compound & symmetry & case & theory & volume [Å³ per atom] \\
\hline
InGa2Al3As6 & P3m1 & under biaxial strain of +1.5% in the (0001) plane & GFN1-xTB (tight binding) & 23.4 \\
Hf3S5Te & P3m1 & - & rVV10 & 24.0 \\